When Zn replacing Co in tetragonal Co2CsSe2 (space group I4/mmm, no. 139) (with 25% zinc) is calculated with DFT-HSE06, the net spin magnetic moment per cell is 7 μB and the largest atomic spin magnetic moment is 2.289 μB.